DFT results

According to GGA-PBEsol, orthorhombic TaW7 in Cmmm has a v_t (polycrystal) of 2.796 km/s and an elastic Debye temperature θ_D of 369.6 K.

According to GGA-PBEsol, rhombohedral Rb2GeSe2O8 in R-3m has a theoretical energy band gap of 2.74 eV.

According to AM05, rhombohedral Co2NiPt2 in R3m (in the unit cell of Co2NiAl2) has a total magnetic moment per atom of 0.95 μB per atom.

At the GGA-PBEsol level, cubic silver tantalate in Pm-3m shows a K_0 of 222 GPa.

According to r²SCAN, orthorhombic SrCaMg2Zn2Ge4 in C222 (uniaxially strained by +2% along [001], zero transverse strain) has an E_strain of 2.107 meV atom⁻¹ and a uniaxial stress (+ tensile, − compressive) of 1.734 GPa.

At the HSE level, Mn2Ir2Co2GaSi in P-4m2 shows a density of electronic states g(E) within roughly 0.2 eV on either side of the Fermi level of 0.234 states/eV per atom, a degree of spin polarisation around E_F of 11.47 % and a maximum spin magnetic moment on a single atom of 3.786 μ_B.

At the GGA-PBEsol level, orthorhombic Co7Ag in Fmm2 (under biaxial strain of +2% in the (001) plane) shows a density of electronic states g(E) within roughly 0.2 eV on either side of the Fermi level of 0.990 states/eV per atom, a degree of spin polarisation around E_F of -68.82 %, a maximum spin magnetic moment on a single atom of 1.650 μ_B and an average in-plane normal stress (+ tensile, − compressive) of 6.851 GPa.

At the revTPSS level, cubic Ti4Rh4Bi3As in P-43m shows a V/N of 19.0 Å³ per atom.

According to PET-OMat-S (machine-learned potential), tetragonal MgPb2ZnTe4 in I-4 has a C11 of 39.01 GPa, a C12 of 29.11 GPa, a C13 of 25.88 GPa, a C33 of 31.19 GPa and a C44 of 3.96 GPa.

At the HSE level, hexagonal BaSn in P6_3/mmc (remark: doubtful: it includes the strain energy of another functional's geometry) shows a formation energy of -0.52 eV per atom.

According to r²SCAN, orthorhombic Mg3Hg2Se2Te3 in Imm2 has a G_VRH of 13.94 GPa, an E_Hill of 37.67 GPa, a VRH Poisson's ratio of 0.351, a polycrystalline longitudinal elastic wave velocity v_l of 3.388 km/s and a v_t (polycrystal) of 1.622 km/s.

At the PET-OMAD-S (machine-learned potential) level, trigonal Ga2Al4AsSb5 in P3m1 shows a formation energy of -0.15 eV per atom.

At the GGA-PBEsol level, orthorhombic PtSi2 in Pnnm (in the unit cell of PtGe2) shows a K_0 of 96 GPa.

According to GGA-PBEsol, AlMo in C2/m has a density of electronic states g(E) within roughly 0.4 eV on either side of the Fermi level of 0.606 states/eV per atom.

According to PET-MAD-S 1.6+D3(BJ) (machine-learned potential), monoclinic C6H18Si2Te in C2/c has a V/N of 10.7 Å³ per atom.

At the r2SCAN+rVV10 level, tetragonal SnSc2Te4 in I-4m2 (remark: doubtful) shows a hole eff. mass (directional harmonic avg.) of 0.425 m_e.